Within r²SCAN, MgHfTi [P4/nmm] (remark: metallic, and in good metals electrons carry most of the heat) is found to have a bulk over shear modulus of 1.68, a longitudinal sound speed of 4.21 km/s, a transverse sound speed of 2.43 km/s, a mean sound speed of 2.69 km/s, a Debye temperature of 292 K and a minimum lattice thermal conductivity of 0.67 W/(m K).